We ran r2SCAN meta-GGA on Fe2Co5Ni5 (P4/mmm) and found that its theoretical density is 8.93 g/cm³, its energy above the convex hull of competing phases is 49 meV atom⁻¹, its E_coh per atom is 4.73 eV per atom and its electronic DOS g(E_F) is 0.63 per eV per atom. When Ca2Ni3Ga5 (Ibam, #72) is calculated with r2SCAN meta-GGA, the B_0 is 89 GPa. When CaMn2F6 (P42/mnm, #136) is calculated with HSE06 hybrid DFT, the calculated bandgap energy is 5.2 eV. We ran r2SCAN+rVV10 on Pb23Sn8VTe32 (Cm, #8) and found that its heat of formation is -0.4 eV per atom. When the (023) surface of V4GaN2 (Cmcm) is calculated with r2SCAN meta-GGA, the surface energy is 2.0 J/m2. We ran derived from HSE06, and from the study of a defect (r2SCAN, against HSE06's band edges) on aluminum-site iron (Fe_Al) in Al2SnO5 (Cmcm, #63) and found that its depth of the Fe acceptor level from the nearest band edge is 0.77 eV. We ran r2SCAN meta-GGA on the (112) facet of MgPtAl2 (Cmcm, #63) and found that its electron work function is 4.2 eV. When C2N2 (Pa-3) is calculated with r2SCAN+rVV10, the cell volume per atom is 17 Å^3/atom. We ran r2SCAN+rVV10 on AgIn2AsS2 (Cc, #9) and found that its heat of formation is -0.5 eV per atom. We ran r2SCAN+rVV10 on CsCuZrSe3 (Cmcm) and found that its effective static dielectric constant seen by a point charge is 50.9. We ran RPBE on the (114) facet of Pd7In (I4/mmm, #139) (remark: on (114), next to Pd) and found that its ΔE‡(H2S* dissociation, RPBE) is 0.20 eV, its E_TS for H2S dissociation in RPBE is -0.194 eV and its E_ads(dissociated H2S, adjacent fragments, RPBE) is -1.02 eV. We ran r2SCAN+rVV10 on Ta3In (Pm-3n) and found that its theoretical density is 14.83 g/cm³, its energy above the convex hull of competing phases is 74 meV atom⁻¹, its E_coh per atom is 6.85 eV per atom and its electronic DOS g(E_F) is 1.58 per eV per atom. When a neutral silver vacancy (V_Ag) in Ag2PbHgTeSe3 (Cm, #8) is calculated with r2SCAN+rVV10, the M_tot(with vacancy) − M_tot(pristine) is 0.00 Bohr magnetons. When C6H10O2N2·H2O (P-1, #2) is calculated with r2SCAN+rVV10, the theoretical density is 1.44 g/cm³, the energy above the convex hull of competing phases is 101 meV atom⁻¹ and the E_coh per atom is 4.47 eV per atom. We ran HSE06 hybrid DFT on PbSn(BO3)2 (R-3, #148) and found that its calculated minimum direct band gap is 5.52 eV. We ran r2SCAN meta-GGA on Dy3Al (P63/mmc, #194) and found that its heat of formation is -0.3 eV per atom. When Gd2W4O15 (P21/c) is calculated with r2SCAN meta-GGA (remark: the magnetic order is undecided), the largest atom-resolved magnetic moment is 6.87 Bohr magnetons, the saturation magnetisation μ_0M_s is 0.00 T and the energy gain of the FM state over the most stable alternative spin configuration is 0.0 meV per magnetic atom. We ran r2SCAN meta-GGA on pyrochlore-type PbTcO3 (remark: the magnetic order is undecided) and found that its largest atom-resolved magnetic moment is 1.46 Bohr magnetons, its saturation magnetisation μ_0M_s is 0.42 T, its unsigned degree of spin polarisation at E_F is 96 % and its energy gain of the FM state over the most stable alternative spin configuration is 5 meV per magnetic atom. When the (130) surface of W2Mo3Si3 (Ibam) is calculated with r2SCAN meta-GGA, the surface energy is 2.7 J/m2. When BaAlIO6 (P312, #149) is calculated with HSE06 hybrid DFT, the total magnetic moment per atom is 0.0 μB per atom. When the (110) facet of pyrochlore yttrium ruthenate is calculated with r2SCAN meta-GGA, the electron work function is 4.3 eV. When the (11-1) facet of ZnSnSbP (Cc, #9) is calculated with r2SCAN meta-GGA, the surface energy is 0.6 J/m2. We ran r2SCAN meta-GGA on a dilute B dopant in ordered Hf0.25Ti0.75N (Cmmm, #65) and found that its ΔH_sol(B on N site) is -0.56 eV, its ΔH_sol(B on N site) at saturation is 0.63 eV and its volume change per B atom substituting for N is 3.3 Å^3. We ran r2SCAN meta-GGA on the (11-22) surface of Ti5CuSb3 (P63/mcm) and found that its surface energy is 1.4 J/m2. We ran r2SCAN+rVV10 on the (2-1-16) facet of LiTaTeO6 (R3, #146) (remark: may be polar) and found that its surface energy is 1.6 J/m2. We ran HSE06 hybrid DFT on LiAlTe2 (lithium aluminum telluride) (I-42d, #122) and found that its calculated minimum direct band gap is 3.12 eV, its calculated fundamental gap including spin–orbit effects is 2.88 eV, its theoretical density is 4.00 g/cm³ and its energy above the convex hull of competing phases is -56 meV atom⁻¹. We ran r2SCAN meta-GGA on ordered Hf0.375Zr0.625N (R-3m, #166) and found that its heat of formation is -1.9 eV per atom. We ran HSE06 with spin-orbit coupling where it matters, at 300 K on trechmannite (AgAsS2) and found that its hole density-of-states effective mass (HSE06) is 5.35 m₀. When the (21-34) facet of Sc3AlO6 (R-3, #148) is calculated with G0W0 from r2SCAN, with the vacuum from r2SCAN, the E_vac − E_VBM at the G0W0 level is 7.57 eV and the G0W0 electron affinity is 0.30 eV. When the (011) surface of KNbO3 (Amm2) is calculated with r2SCAN+rVV10 (remark: may be polar), the surface energy is 1.0 J/m2. When the (10-10) facet of Ni3Sn-type Mn3Sn is calculated with RPBE (remark: on the first side of (10−10), next to Mn), the ΔE‡(N2* dissociation, RPBE) is 1.26 eV, the RPBE energy barrier for dissociative chemisorption of N2(g) is 0.88 eV and the E_TS for N2 dissociation in RPBE is 0.881 eV. When the (001) facet of Ti3Be2 (P4/mbm, #127) is calculated with r2SCAN meta-GGA, the surface energy is 2.1 J/m2.